Calculated properties

Cs2AgInCl6 [Fm-3m], on the lattice of Cs2AgInBr6 by PBE+D3 → theoretical band gap 1.44 eV